Simulation summary

Calculations on HF-driven scission of the Ge–O bond of Ge(GeH3)(OH)2–OGeH3, a cluster model of native germanium oxide, in aqueous solution (3 extra explicit H2O, [etchant] = 1 M, associative alternative to the lowest pathway found) with PBE0-D3(BJ)/SMD//B3LYP-D4 (remark: this method missed its lab check) yield an effective activation Gibbs energy at 25 °C (maximum rise above the lowest preceding minimum, reactants included) of 58.0 kJ/mol.
With ωB97M-V/SMD//B3LYP-D4, we obtain for the aqueous reaction Si(NH2)(OH)2-NH2 + F⁻ + NH4⁺ (Si–N cleavage, silicon nitride cluster model) (1 M pre-complexed etchant, +3 explicit H2O, associative route) (remark: this method missed its lab check; ωB97M-V's Si-N barriers are far below those from measured etch rates) an effective activation Gibbs energy at 25 °C (maximum rise above the lowest preceding minimum, reactants included) of 40.9 kJ/mol and a base-10 logarithm of the per-bond Eyring rate in s⁻¹ at 25 °C and a pre-associated etchant concentration of 1 mol L⁻¹ of 5.6.
Calculations on the aqueous cleavage of the Si-Si bond of Si(SiH3)F2-SiH3 (a cluster model of silicon) by F⁻ (no further explicit waters, etchant at 1 mol/L, associative path) with ωB97M-V/SMD//B3LYP-D4 (remark: this method missed its lab check; rough, as its top isn't a saddle; with so few waters the barrier may be far off) yield an effective activation Gibbs energy at 25 °C (maximum rise above the lowest preceding minimum, reactants included) of 65.9 kJ/mol and a log10 of the Eyring rate constant per bond (s⁻¹) at 25 °C and 1 M etchant of 1.2.
With ωB97M-V/SMD//B3LYP-D4, we obtain for the aqueous cleavage of the Si-Si bond of SiF3-SiH2CH3 (a cluster model of carbon-doped silicon) by HF2⁻ (3 additional explicit water molecules, 1 M etchant, associative mechanism) (remark: this method missed its lab check) an effective activation Gibbs energy at 25 °C (maximum rise above the lowest preceding minimum, reactants included) of 86.5 kJ/mol, a log10 of the Eyring rate constant per bond (s⁻¹) at 25 °C and 1 M etchant of -2.4 and a log_10 of the per-bond second-order Eyring rate constant (M⁻¹ s⁻¹) at 25 °C in the dilute limit of 0.0.
With PBE0-D3(BJ)/SMD//B3LYP-D4, we obtain for rupture of the Si-O bond of Si(OH)2-O in cyclic Si(OH)2O(SiH2O)3 by H3PO4 in water, Si(OH)2O(SiH2O)3 serving as a cluster model of SiO2 (3 extra explicit H2O, [etchant] = 1 M, associative alternative to the lowest pathway found) (remark: this method missed its lab check) an effective activation Gibbs energy at 25 °C (maximum rise above the lowest preceding minimum, reactants included) of 74.2 kJ/mol.
Calculations on the aqueous cleavage of the Si-N bond of SiF3-NHSiH3 (a cluster model of silicon nitride) by H2F3⁻ (3 further explicit waters, etchant at 1 mol/L, a second alternative to the lowest path found, associative path) with ωB97M-V/SMD//B3LYP-D4 (remark: this method missed its lab check; rough, as a constrained structure stands in for a saddle; ωB97M-V's Si-N barriers are far below those from measured etch rates) yield an effective activation Gibbs energy at 25 °C (maximum rise above the lowest preceding minimum, reactants included) of 38.6 kJ/mol.
With r2SCAN-D4/SMD//B3LYP-D4, we obtain for Si–Si bond breaking by HF attack on Si(SiH3)(OH)2-SiH3 in water (cluster model for Si) (1 extra explicit water, etchant concentration 1 mol dm⁻³, secondary associative pathway (the lowest path found is another)) (remark: this method missed its lab check) an effective activation Gibbs energy at 25 °C (maximum rise above the lowest preceding minimum, reactants included) of 92.2 kJ/mol.
Calculations on the aqueous cleavage of the Ge-O bond of GeH2(GeH3)-OH (a cluster model of germanium) by OH⁻ (3 further explicit waters, etchant at 1 mol/L, associative path) with ωB97M-V/C-PCM//B3LYP-D4 (remark: this method missed its lab check) yield an effective activation Gibbs energy at 25 °C (maximum rise above the lowest preceding minimum, reactants included) of 35.6 kJ/mol and a log10 of the Eyring rate constant per bond (s⁻¹) at 25 °C and 1 M etchant of 6.6.
With DLPNO-CCSD(T)/CBS//B3LYP-D4 plus ωB97M-V/SMD solvation, we obtain for the aqueous-phase Ge-H oxidation of GeH3-H by H2O2 with HCl (3 additional explicit water molecules, 1 M preassociated etchant, single-step oxidation) (remark: this method missed its lab check; B3LYP-D4 and ωB97M-V disagree, so the saddle may be misplaced; ωB97M-V's barriers for Ge and SiGe are far above those from measured etch rates) an effective activation Gibbs energy at 25 °C (maximum rise above the lowest preceding minimum, reactants included) of 120.5 kJ/mol and a base-10 logarithm of the per-bond Eyring rate in s⁻¹ at 25 °C and a pre-associated etchant concentration of 1 mol L⁻¹ of -8.3.
Calculations on the aqueous cleavage of the Ga-O bond of [Ga(OH)3-OSi(OH)3]⁻ (a cluster model of a silicate of Ga) by H2O2 (keeping its O-O bond) (with 3 more explicit water molecules and 1 mol dm⁻³ etchant, entering group attaches to the metal first, not the most favourable route found) with PBE0-D3(BJ)/SMD//B3LYP-D4 (remark: this method missed its lab check; the metal has fewer neighbors than in many solids, so may react far more easily than its film; the metal may hold too few waters; ωB97M-V's barriers on metals are below measured ones; forms with a further bridge, which can be much lower, were left out) yield an effective activation Gibbs energy at 25 °C (maximum rise above the lowest preceding minimum, reactants included) of 71.3 kJ/mol.
With PBE0-D3(BJ)/SMD//B3LYP-D4, we obtain for the Ge wet-etch step modeled by Ge-Ge cleavage of the Ge(GeH3)(OH)2-GeH3 cluster with HF in water (4 extra explicit H2O, [etchant] = 1 M, associative alternative to the lowest pathway found) (remark: this method missed its lab check; the vibrations don't confirm a saddle; ωB97M-V's barriers for Ge and SiGe are far above those from measured etch rates) an effective activation Gibbs energy at 25 °C (maximum rise above the lowest preceding minimum, reactants included) of 133.4 kJ/mol.
With ωB97M-V/C-PCM//B3LYP-D4, we obtain for Si-O bond cleavage in the borosilicate glass cluster model Si(OH)3-OB(OH)2 by HF together with HCl in aqueous solution (1 M pre-complexed etchant, +3 explicit H2O, associative route) (remark: this method missed its lab check) an effective activation Gibbs energy at 25 °C (maximum rise above the lowest preceding minimum, reactants included) of 58.3 kJ/mol and a base-10 logarithm of the per-bond Eyring rate in s⁻¹ at 25 °C and a pre-associated etchant concentration of 1 mol L⁻¹ of 2.6.
Calculations on the breaking of the Si-O bond in Si(OH)3-OH with HF2⁻ as the aqueous etching species (6 extra explicit H2O, [etchant] = 1 M, associative alternative to the lowest pathway found) with ωB97M-V/SMD//B3LYP-D4 (remark: this method missed its lab check) yield an effective activation Gibbs energy at 25 °C (maximum rise above the lowest preceding minimum, reactants included) of 61.4 kJ/mol.
With DLPNO-CCSD(T)/CBS//B3LYP-D4 plus ωB97M-V/SMD solvation, we obtain for the aqueous oxidation of the Si-Si bond of SiH3-SiH3 (a cluster model of silicon) by H2O2 (no further explicit waters, etchant at 1 mol/L, one-step oxidation) (remark: this method missed its lab check; another saddle is lower in this method) an effective activation Gibbs energy at 25 °C (maximum rise above the lowest preceding minimum, reactants included) of 170.3 kJ/mol and a log10 of the Eyring rate constant per bond (s⁻¹) at 25 °C and 1 M etchant of -17.0.
With ωB97M-V/SMD//B3LYP-D4, we obtain for the aqueous oxidation of the Si-P bond of SiH2(OH)-PH2 (a cluster model of phosphorus-doped silicon) by H2O2 with HCl (3 more explicit waters, c(etchant) = 1 mol/L, etchant preassembled, oxidation in multiple steps) (remark: this method missed its lab check) an effective activation Gibbs energy at 25 °C (maximum rise above the lowest preceding minimum, reactants included) of 98.8 kJ/mol and a base-10 logarithm of the per-bond Eyring rate in s⁻¹ at 25 °C and a pre-associated etchant concentration of 1 mol L⁻¹ of -4.5.
With ωB97M-V/C-PCM//B3LYP-D4, we obtain for the aqueous cleavage of the Ga-P bond of Ga(OH)2(H2O)-PH2 (a cluster model of GaP) by HF (3 further explicit waters, etchant at 1 mol/L, direct path with no adduct) (remark: this method missed its lab check; the metal has fewer neighbors than in many solids, so may react far more easily than its film; the metal may hold too few waters; ωB97M-V's barriers on metals are below measured ones) a ΔG‡(25 °C, largest rise from reactants or any earlier minimum, incl. off-path) of 84.7 kJ/mol and a log10 of the Eyring rate constant per bond (s⁻¹) at 25 °C and 1 M etchant of -2.0.
With ωB97M-V/C-PCM//B3LYP-D4, we obtain for the Si–N bond-breaking reaction of Si(NH2)F2-NHSiH3 (a cluster representing silicon nitride) with HF and H3PO4 in water (reactants plus 3 explicit H2O, preformed etchant complex conc. 1 M, associative mechanism, alt. to lowest path found) (remark: this method missed its lab check; ωB97M-V's Si-N barriers are far below those from measured etch rates) an effective activation Gibbs energy at 25 °C (maximum rise above the lowest preceding minimum, reactants included) of 88.4 kJ/mol.
Calculations on the aqueous-phase Ge–Ge cleavage reaction of Ge(GeH3)(OH)2-GeH3 (a cluster model for Ge) with F⁻ (explicit solvation by 6 further H2O, 1 mol dm⁻³ etchant, direct mechanism involving no adduct, as an alternative to the lowest route found) with ωB97M-V/SMD//B3LYP-D4 (remark: this method missed its lab check; ωB97M-V's barriers for Ge and SiGe are far above those from measured etch rates) yield an effective activation Gibbs energy at 25 °C (maximum rise above the lowest preceding minimum, reactants included) of 105.7 kJ/mol.
Calculations on the aqueous Sc(OH)F(H2O)-OSc(OH)2(H2O) + HCl reaction (Sc–O cleavage, Sc2O3 cluster model) (with 3 extra waters treated explicitly, 1 mol L⁻¹ preassembled etchant, metal first coordinates the incoming group) with r2SCAN-D4/SMD//B3LYP-D4 (remark: this method missed its lab check; the metal has fewer neighbors than in many solids, so may react far more easily than its film; the metal may hold too few waters; ωB97M-V's barriers on metals are below measured ones; forms with a further bridge, which can be much lower, were left out) yield an effective activation Gibbs energy at 25 °C (maximum rise above the lowest preceding minimum, reactants included) of 46.8 kJ/mol and a base-10 logarithm of the per-bond Eyring rate in s⁻¹ at 25 °C and a pre-associated etchant concentration of 1 mol L⁻¹ of 4.6.
Calculations on the aqueous cleavage of the B-O bond of B(OH)F-OSi(OH)3 (a cluster model of borosilicate glass) by HF2⁻ with NH4⁺ (3 further explicit waters, etchant at 1 mol/L, its parts already together, an alternative to the lowest path found, associative path) with LC-ωPBE-D3(BJ)/SMD//B3LYP-D4 (remark: this method missed its lab check) yield an effective activation Gibbs energy at 25 °C (maximum rise above the lowest preceding minimum, reactants included) of 60.9 kJ/mol.
Calculations on the aqueous cleavage of the Si-Si bond of SiF3-SiH2PH2 (a cluster model of phosphorus-doped silicon) by HF (3 extra explicit H2O, [etchant] = 1 M, associative alternative to the lowest pathway found) with PBE0-D3(BJ)/SMD//B3LYP-D4 (remark: this method missed its lab check) yield an effective activation Gibbs energy at 25 °C (maximum rise above the lowest preceding minimum, reactants included) of 110.5 kJ/mol.
Calculations on the aqueous-phase reaction in which ClO⁻ oxidizes the Ge-Ge bond of the germanium model cluster Ge(GeH3)2(OH)-GeH3 (1 M etchant, 3 extra explicit solvent waters, competing path to the lowest found, oxidation in multiple steps) with PBE0-D3(BJ)/SMD//B3LYP-D4 (remark: this method missed its lab check; rough, as a constrained structure stands in for a saddle; only the oxidant's O transfer was searched, and its Cl transfer may be much faster; ωB97M-V's barriers for Ge and SiGe are far above those from measured etch rates) yield an effective activation Gibbs energy at 25 °C (maximum rise above the lowest preceding minimum, reactants included) of 85.2 kJ/mol.
Calculations on the aqueous cleavage of the Si-C bond of SiF3-CH2NH2 (a cluster model of a low-k film, as made or after a plasma) by acid hydrolysis with H3O⁺ (3 further explicit waters, etchant at 1 mol/L, associative path) with ωB97M-V/C-PCM//B3LYP-D4 (remark: this method missed its lab check) yield a ΔG‡(25 °C, largest rise from reactants or any earlier minimum, incl. off-path) of 127.3 kJ/mol and a log10 of the Eyring rate constant per bond (s⁻¹) at 25 °C and 1 M etchant of -9.5.
Calculations on H3O⁺-mediated Si–O bond hydrolysis in Si(OH)3–OSi(OH)3 (SiO2 cluster model) in aqueous solution (6 extra explicit H2O, [etchant] = 1 M, associative alternative to the lowest pathway found) with ωB97M-V/C-PCM//B3LYP-D4 (remark: this method missed its lab check; probably too high, as the hydronium must stay beside the bond) yield an effective activation Gibbs energy at 25 °C (maximum rise above the lowest preceding minimum, reactants included) of 94.7 kJ/mol.
With LC-ωPBE-D3(BJ)/SMD//B3LYP-D4, we obtain for the aqueous cleavage of the Si-O bond of the silicon oxynitride cluster model Si(NH2)(OH)2-OSiH3 by OH⁻ with N(CH3)4⁺ (1 M pre-complexed etchant, +3 explicit H2O, associative route) (remark: this method missed its lab check) an effective activation Gibbs energy at 25 °C (maximum rise above the lowest preceding minimum, reactants included) of 54.2 kJ/mol and a base-10 logarithm of the per-bond Eyring rate in s⁻¹ at 25 °C and a pre-associated etchant concentration of 1 mol L⁻¹ of 3.3.
Calculations on the aqueous cleavage of the Si-O bond of Si(C(CH3)3)(CH3)2-OSiH3 (a cluster model of a silylated oxide or low-k film) by acid hydrolysis with H3O⁺ (3 further explicit waters, etchant at 1 mol/L, direct path with no adduct) with PBE0-D3(BJ)/SMD//B3LYP-D4 (remark: this method missed its lab check; probably too high, as the hydronium must stay beside the bond) yield an effective activation Gibbs energy at 25 °C (maximum rise above the lowest preceding minimum, reactants included) of 116.7 kJ/mol and a log10 of the Eyring rate constant per bond (s⁻¹) at 25 °C and 1 M etchant of -7.7.
With r2SCAN-D4/SMD//B3LYP-D4, we obtain for the aqueous cleavage of the Si-H bond of SiH2(GeH3)-H (a cluster model of SiGe) by NH2O⁻ (3 further explicit waters, etchant at 1 mol/L, associative path) (remark: this method missed its lab check) an effective activation Gibbs energy at 25 °C (maximum rise above the lowest preceding minimum, reactants included) of 60.7 kJ/mol and a log10 of the Eyring rate constant per bond (s⁻¹) at 25 °C and 1 M etchant of 2.2.
With r2SCAN-D4/SMD//B3LYP-D4, we obtain for the aqueous GaF2(H2O)-OGa(OH)2(H2O) + HCl reaction (Ga–O cleavage, Ga2O3 cluster model) (with 3 extra waters treated explicitly, 1 mol L⁻¹ preassembled etchant, metal first coordinates the incoming group) (remark: this method missed its lab check; the metal has fewer neighbors than in many solids, so may react far more easily than its film; the metal may hold too few waters; ωB97M-V's barriers on metals are below measured ones; forms with a further bridge, which can be much lower, were left out) an effective activation Gibbs energy at 25 °C (maximum rise above the lowest preceding minimum, reactants included) of 35.4 kJ/mol and a base-10 logarithm of the per-bond Eyring rate in s⁻¹ at 25 °C and a pre-associated etchant concentration of 1 mol L⁻¹ of 6.6.
With LC-ωPBE-D3(BJ)/SMD//B3LYP-D4, we obtain for the aqueous cleavage of the Ge-Ge bond of Ge(OH)-Ge at a corner of a ten-atom cage cut from germanium and capped with H, as on a (111) face (a cluster model of germanium) by water (associative route in pure H₂O, 3 explicit waters in addition to the reactants) (remark: this method missed its lab check; ωB97M-V's barriers for Ge and SiGe are far above those from measured etch rates) an effective activation Gibbs energy at 25 °C (maximum rise above the lowest preceding minimum, reactants included) of 158.7 kJ/mol and a base-10 logarithm of the per-bond Eyring rate (s⁻¹) in neat water at 25 °C of -15.0.
With r2SCAN-D4/SMD//B3LYP-D4, we obtain for Sn–O bond cleavage by F⁻ in the tin silicate cluster model Sn(OH)3-OSi(OH)3 in aqueous solution (3 added explicit waters, c(etchant) = 1 mol/L, via initial addition of the new group to the metal) (remark: this method missed its lab check; the metal has fewer neighbors than in many solids, so may react far more easily than its film; the metal may hold too few waters; ωB97M-V's barriers on metals are below measured ones; forms with a further bridge, which can be much lower, were left out) an effective activation Gibbs energy at 25 °C (maximum rise above the lowest preceding minimum, reactants included) of 43.5 kJ/mol and a log10 of the Eyring rate constant per bond (s⁻¹) at 25 °C and 1 M etchant of 5.2.
With ωB97M-V/SMD//B3LYP-D4, we obtain for the aqueous reaction of water with the SiGe model cluster Si(GeH3)(OH)2-GeH3 that breaks the Si–Ge bond (alternative direct route with no adduct rather than the lowest route found, in neat water with 2 additional explicit waters) (remark: this method missed its lab check; ωB97M-V's barriers for Ge and SiGe are far above those from measured etch rates) an effective activation Gibbs energy at 25 °C (maximum rise above the lowest preceding minimum, reactants included) of 84.3 kJ/mol.
Calculations on the aqueous cleavage of the Ge-H bond of GeH2(SiH3)-H (a cluster model of SiGe) by NH2O⁻ (3 further explicit waters, etchant at 1 mol/L, associative path) with ωB97M-V/SMD//B3LYP-D4 (remark: this method missed its lab check; ωB97M-V's barriers for Ge and SiGe are far above those from measured etch rates) yield an effective activation Gibbs energy at 25 °C (maximum rise above the lowest preceding minimum, reactants included) of 122.8 kJ/mol, a log10 of the Eyring rate constant per bond (s⁻¹) at 25 °C and 1 M etchant of -8.7 and a log_10 of the per-bond second-order Eyring rate constant (M⁻¹ s⁻¹) at 25 °C in the dilute limit of -8.7.